We ran HSE06 ΔSCF on r²SCAN+rVV10 geometries on an Al atom (in CH3AlClO3; bonded to O and Cl, and to 3 O of the surface) of the adsorbed product of the step O-AlMeCl* + O3 → O-AlCl(OOOMe)* (earlier: AlMe2Cl monomer binds at O-H and loses Me as CH4) on α-Al<sub>2</sub>O<sub>3</sub> (0001) (hydroxylated, bridging OH: 15.3 nm⁻²) (adsorption density 0.73 nm⁻²) (remark: its lab check passed, but had no case like this; the product may have lower forms) and found that its core-level Al 2p3/2 binding-energy shift (relative to the substrate's own line) is 0.99 eV.